First-principles data

We ran PET-OMat-S (machine-learned potential) on NbMoN₂ [P6̄, No. 174] (-0.5% uniaxial strain parallel to [112̄0]) and found that its volume per atom is 11.2 Å3/atom.
When Pb₂ZrSnO₆ [R3m, No. 160] is calculated with GGA-PBEsol, the volume per atom is 14.2 Å3/atom.